{"formula": "tetragonal PtSnGe2As4", "sg": "I-42m, No. 121", "xc": "HSE06+D3", "average volume per atom [Å3/atom]": 23.5}
{"formula": "orthorhombic CoOF (cobalt oxyfluoride)", "sg": "Pmn2_1, No. 31", "xc": "r²SCAN+U", "modulus of rigidity [GPa]": 70, "E [GPa]": 183}
{"formula": "monoclinic KCa6O6(O2)", "sg": "P2_1/c, No. 14", "xc": "r²SCAN", "remark": "the magnetic order is undecided", "largest atomic magnetic moment [μ_B]": 0.32, "magnetization [T]": 0.05, "magnitude of the spin polarisation P at the Fermi energy [%]": 70, "FM stabilisation energy against the most favourable competing order [meV per magnetic atom]": 0.0}
{"formula": "cubic Sc3AlO6", "sg": "Ia-3, No. 206", "xc": "r²SCAN", "modulus of rigidity [GPa]": 94, "E [GPa]": 242}
{"formula": "tetragonal MoTc2Si", "sg": "P4_2/n, No. 86", "xc": "r²SCAN", "average volume per atom [Å3/atom]": 14.2}
{"formula": "rhombohedral NaYTe2", "sg": "R-3m, No. 166", "xc": "r²SCAN+rVV10", "mass density [g/cc]": 4.90, "cohesion energy [eV atom⁻¹]": 4.20}
{"formula": "orthorhombic Mn2Os3Si (100) surface", "sg": "Immm, No. 71", "xc": "r²SCAN", "E_vac − EF [eV]": 4.94}
{"formula": "hexagonal Ta3HgP2S2", "sg": "P-6m2, No. 187", "xc": "r²SCAN", "formation energy per atom [eV atom⁻¹]": -0.96}